{"compound": "rhombohedral Ca3MgPd8 intermetallic", "space_group": "No. 160", "method": "HISS", "D(E) averaged from about 0.4 eV below to about 0.4 eV above E_F [states/eV per atom]": 0.332}
{"compound": "orthorhombic CaYAu2Ga4 intermetallic", "space_group": "No. 38", "method": "DFT-PBEsol", "D(E) averaged from about 0.4 eV below to about 0.4 eV above E_F [states/eV per atom]": 0.278}
{"compound": "Y3ZnGa2", "space_group": "P-3m1", "system": "neutral Y vacancy (next to 7 Ga and 1 Zn), 36-atom cell", "method": "DFT (LDA)", "D(E) averaged from about 0.4 eV below to about 0.4 eV above E_F [states/eV per atom]": 0.650}
{"compound": "trigonal lanthanum gallium silicide LaGa2Si2", "space_group": "No. 164", "system": "As substituting for Si, 1 out of 18", "method": "vdW-DF3-opt2", "D(E) averaged from about 0.4 eV below to about 0.4 eV above E_F [states/eV per atom]": 0.395}
{"compound": "tetragonal strontium magnesium palladium silicide SrMgPdSi2", "space_group": "No. 119", "system": "neutral Pd antisite on the Mg site, calculated in a cell of 25 atoms", "method": "TM", "D(E) averaged from about 0.4 eV below to about 0.4 eV above E_F [states/eV per atom]": 0.411}
{"compound": "monoclinic YAg5Al7 intermetallic", "space_group": "No. 5", "system": "neutral vacant Al site (next to 4 Ag and 6 Al), calculated in a cell of 26 atoms", "method": "OFR2", "D(E) averaged from about 0.4 eV below to about 0.4 eV above E_F [states/eV per atom]": 0.280}
{"compound": "orthorhombic palladium phosphide Pd2P", "space_group": "No. 36", "system": "Te substituting for P (9-fold site), 25% Te substitution", "method": "BEEF-vdW", "D(E) averaged from about 0.4 eV below to about 0.4 eV above E_F [states/eV per atom]": 0.357}
{"compound": "Fe3Ge", "space_group": "Pm-3m", "system": "Cd substituting for Ge, 1 in 8", "method": "LDA (VWN)", "D(E) averaged from about 0.4 eV below to about 0.4 eV above E_F [states/eV per atom]": 0.935, "spin polarization near the Fermi level [%]": -50.78, "total spin magnetic moment of the cell [μ_B]": 50.88, "largest local magnetic moment (spin contribution) [μ_B]": 2.166}
{"compound": "trigonal Pd2In3 intermetallic", "space_group": "No. 164", "system": "Pb substituting for In (6-fold site), 1 out of 18", "method": "DFT-r2SCAN", "D(E) averaged from about 0.4 eV below to about 0.4 eV above E_F [states/eV per atom]": 0.276}
{"compound": "cubic TiTaWMo intermetallic", "space_group": "No. 216", "system": "neutral Ti antisite on the W site, calculated in a cell of 32 atoms", "method": "DFT-r2SCAN", "D(E) averaged from about 0.4 eV below to about 0.4 eV above E_F [states/eV per atom]": 1.165}
{"compound": "orthorhombic Mg3Au2Zn2 intermetallic", "space_group": "No. 65", "system": "neutral Au antisite on the Zn site, calculated in a cell of 28 atoms", "method": "DFT-HSE06", "remark": "doubtful", "D(E) averaged from about 0.4 eV below to about 0.4 eV above E_F [states/eV per atom]": 0.230}
{"compound": "cubic calcium aluminum oxide Ca3AlO", "space_group": "No. 221", "system": "Na substituting for Ca, 1 out of 24", "method": "DFT-r2SCAN", "D(E) averaged from about 0.4 eV below to about 0.4 eV above E_F [states/eV per atom]": 0.518}